{"compound": "La-Mg-Rh compound La₂MgRh₂", "space_group": "P4/mbm", "method": "r2SCAN", "reflectance at 450 nm [%]": 56, "reflectance at 550 nm [%]": 57, "reflectance at 633 nm [%]": 56, "reflectance at 650 nm [%]": 57}